First-principles data

Co3Tc on top of a-ZrO2 | r²SCAN (remark: a learned potential made the glass) | workfunction of the detached gate metal: 4.376 eV | work of adhesion Wad for rigid separation: 2.163 J m⁻²
BiNi on amorphous HfO2 | r²SCAN (remark: a learned potential made the glass) | workfunction of the detached gate metal: 4.025 eV | work of adhesion Wad for rigid separation: 0.175 J m⁻²
bismuth oxyfluoride (001) on top of magnesium oxide (100) | r2SCAN+rVV10 with HSE06 band edges | valence band step from MgO to BiOF: -1.07 eV
GaAs0.375P0.625/GaP on GaP0.9375Sb0.0625(001) | HSE06+SOC | conduction band step from GaAs0.375P0.625 to GaP: -0.108 eV | valence band step from GaP to GaAs0.375P0.625: 0.239 eV | calculated bandgap of GaAs0.375P0.625: 1.978 eV | calculated bandgap of GaP: 2.110 eV
Mo3Te4(01-12) on a lead sulfide (110) substrate | r2SCAN+rVV10 with HSE06 band edges (remark: this method failed a lab check: a barrier's change between two metals on one substrate) | hole injection barrier: 0.12 eV
a-Nb0.7Al0.3O2.2 deposited on 4H-SiC | dielectric-dependent PBE0 (remark: a learned potential made the glass) | calculated insulator band gap: 5.797 eV
magnesium hydroxide (0001) on titanium nitride (100) | r2SCAN+rVV10 (remark: an idealized interface; this method failed its lab check) | reciprocal of the relaxed-ion interface capacitance per unit area: -4.1 m²/F | extra SiO₂-equivalent thickness with electronic and lattice screening: -1.4 Å
a-Zn0.8Ga0.2O1.1 deposited on gallium nitride | dielectric-dependent PBE0 (remark: a learned potential made the glass) | calculated insulator band gap: 3.427 eV
vanadium(110) on top of orthorhombic perovskite-structured calcium titanate (001) | r2SCAN+rVV10 (remark: the interface didn't stay intact) | separation between the metal and substrate slabs: 1.21 Å
H interstitial at the PtSi/Si0.5Ge0.5 interface with PtSi(110) ∥ Si0.5Ge0.5(111), 1.25×10¹⁴ per cm² | r²SCAN (remark: another sort of site lies lower; the Fermi level reaches a band edge; an idealized interface; this method failed its lab check) | electron barrier change due to interface doping, ΦBn(doped) − ΦBn(clean): 0.00 eV
zirconium disilicide (010) on a magnesium germanium nitride (100) substrate | r2SCAN+rVV10 with HSE06 band edges (remark: this method failed a lab check: a barrier's change between two metals on one substrate) | electron injection barrier: 1.42 eV | hole injection barrier: 2.75 eV
monolayer MoS2 on TiS2 | r2SCAN+rVV10 | work of adhesion W_adh for rigid separation: 0.282 J m⁻² | sheet-to-surface distance: 3.299 Å | contact work function: 5.981 eV | ΔE_vac on adding the sheet: -0.158 eV